DFT results

freestanding (001)-oriented rutile TiO2 (P42/mnm) film 10 cation layers thick, 2×2 cell, 3 O replaced by 2 N, done 2 times on each face per 84 Å² by LDA on r2SCAN+rVV10 geometries (remark: not checked against measurements) → surface energy (mean of both faces, relative to the crystal and free NH3 and H2O at 0 K) 3.38 J m⁻², total energy change from the clean film per replacement of 3 O by 2 N, with NH3 uptake and H2O release (exothermic if negative) 4.706 eV, magnitude of the vacuum-level step across the film 0.39 eV
unsupported 8-cation-layer ZrO2 (210) slab cleaved from the antipolar Pbca phase, orientation given for a 10.1 × 5.3 × 5.1 Å bulk cell, each surface carrying 6 adsorbed H2O per 74 Å² by r2SCAN+rVV10 (remark: this method missed its lab check) → surface energy (mean of both faces, relative to the crystal and free H2O at 0 K) -0.29 J m⁻², mean H2O uptake energy per molecule, relative to the adsorbate-free film (negative if downhill) -1.663 eV